Calculated properties

When the reaction Al-O + H2 → Al-H + H-O of one molecule with one Al-O bond in amorphous phase of Al2O3 (reactant geometry, molecule beside one Al–O bond (1.72 Å) picked for low saddle-point energy, attacked Al bound to 4 O, leaving O shared by 3 Al, angles of 127° and 148° with this bond) is calculated with r2SCAN+rVV10 (remark: a learned potential made the glass; other bonds change too), the q_Bader(attacked Al) is 2.47 e, the net atomic charge of the leaving O from Bader analysis is -1.62 e, the atoms-in-molecules (AIM) net charge of the molecule's attacking hydrogen is -0.08 e and the net Bader charge on the transferring H is 0.05 e.